Crystal; Case; Method; Remark; ΔE_pen of the molecule through the layer, relative to the free gas-phase molecule [eV]
MoBr4 adsorbed on Mo(110) with a precoverage of 10.7 CO nm⁻²; 1.12 nm² cell; RPBE//rev-vdW-DF2; "a rough estimate, and no saddle; the path's top lies elsewhere"; 4.23
RuF5 adsorbed on CsCl-type RuSi(110), Ru/Si termination, Cl precoverage 6.2 nm⁻²; 0.97 nm² cell; optB88-vdW//rev-vdW-DF2; "the search may have missed a lower arrangement of the layer; a rough estimate, and no saddle"; 0.02